Computed values

Crystal  Symmetry  System  Method  Magnetic moment [μB/atom]
calcium ruthenium trioxide  R3̄c, rhombohedral  (112̄0) facet, 8.2 Å thin film  r2SCAN meta-GGA  0.40
Rh₂CoSn  I4/mmm, tetragonal  (100) facet, 4.0 Å thin film  DFT-LDA  0.66